Computed values

1. Al9Pd2Sc3 (#71): r2SCAN volume per atom 17.2 Å³ per atom
2. K3AsS3 (#198): r2SCAN+rVV10 centroid of the occupied S 3p PDOS (E_VBM = 0) -1.43 eV
3. Al2RhC4O4Cl7 (P-1): r2SCAN+rVV10 O 2p PDOS per atom integrated over occupied states 4.3, centroid of the occupied O 2p PDOS (E_VBM = 0) -6.67 eV, Cl 3p PDOS per atom integrated over occupied states 5.5, centroid of the occupied Cl 3p PDOS (E_VBM = 0) -2.18 eV
4. CoSc6Te2 (#189): r2SCAN distance between the nearest scandium and cobalt atoms 2.62 Å, distance between the nearest scandium and tellurium atoms 3.03 Å
5. Ca6In5Ga (Cmmm): r2SCAN CIELAB lightness L* 81, redness (a*) 10, CIELAB b* 4, chroma (C*ab) 10
6. C14H4S12 (P-1): r2SCAN+rVV10 avg. Bader charge (C) -0.25 e, avg. Bader charge (H) 0.12 e, avg. Bader charge (S) 0.25 e
7. Sc3Ru3GeP2 (P-62m): r2SCAN modulus of elasticity in shear 98.7 GPa, modulus of elasticity 250 GPa, Poisson's ratio (μ) 0.27, ρ_calc 6.87 g/cm3, inverse volume compressibility 179 GPa, universal anisotropy 0.03
8. manganostibite (Mn7SbO12As): r2SCAN+U EFG tensor eigenvalue Vzz for Sb -2.24 ×10²¹ V/m², Sb quadrupolar asymmetry parameter ηQ 0.70, modulus of the antimony nuclear quadrupole coupling e²Qq/h 29.4 MHz, Sb NQR frequency ν_NQR (highest line) 8.18 MHz, EFG tensor eigenvalue Vzz for As 1.50 ×10²¹ V/m², As quadrupolar asymmetry parameter ηQ 0.29